{"formula": "trigonal Ti2CaN3", "sg": "#164", "case": "double counting: following, bands: r2scan, kelvin: 600, wavelength: 5000", "xc": "r2SCAN+DMFT at 600 K with no U on the anions, paramagnetic, from the conductivity under 0.5 eV", "plasma energy from the DMFT conductivity integrated up to 0.5 eV [eV]": 3.76}
{"formula": "Ge2AsTe6", "sg": "C2/c", "xc": "r2SCAN+rVV10", "cell volume per atom [Å^3/atom]": 28.4}
{"formula": "Bi2AsS2", "sg": "C2/m", "case": "temperature: 600, carriers: electrons, doping: 19", "xc": "strained cells' stresses (r2SCAN+rVV10)", "longitudinal elastic constant supplied to AMSET [GPa]": 69}
{"formula": "GdVO4", "sg": "I41/amd", "xc": "PBEsol, on the structure from r2SCAN", "optical dielectric constant ε∞ (PBEsol)": 4.46}
{"formula": "cubic AuBaSi(210)", "sg": "#198", "xc": "r2SCAN", "workfunction [eV]": 3.02}
{"formula": "hexagonal Ni4CaB", "sg": "#191", "xc": "r2SCAN", "density ρ [g cm⁻³]": 6.49, "formation energy ΔEcp relative to the most competing phases [meV per atom]": -6, "cohesive energy (E_coh) [eV/atom]": 4.74, "Fermi-level density of states [per eV per atom]": 0.53}
{"formula": "Ba2ZnO3", "sg": "C2/c", "xc": "Boltzmann equation in r2SCAN", "Wigner coherence term as a fraction of the total lattice thermal conductivity at 300 K (r2SCAN, Boltzmann transport) [%]": 20.45, "max/min LTC anisotropy at 300 K (DFT-r2SCAN + BTE)": 1.23, "lowest principal lattice thermal conductivity at 300 K from the phonon Boltzmann equation with r2SCAN force constants [W/mK]": 1.79, "mean fractional phonon linewidth at T = 300 K from r²SCAN Boltzmann transport calculations [%]": 4.06, "isotropic average of the lattice thermal conductivity tensor at 300 K (Boltzmann transport, r2SCAN meta-GGA) [W/mK]": 1.95, "r2SCAN orientationally averaged lattice thermal conductivity κ_lat for 20 nm grains at 300 K [W/mK]": 1.11}
{"formula": "tetragonal Ga2TeS2", "sg": "#109", "xc": "r2SCANh, of the electrons alone, at long wavelengths", "Δn": 0.076, "refractive index": 2.366}